Simulation summary

Within GGA-PBEsol, simple cubic elemental bismuth is found to have a bulk modulus K of 54 GPa. Measurements on Bi (I, R-3m) find a bulk modulus of 31.5 GPa.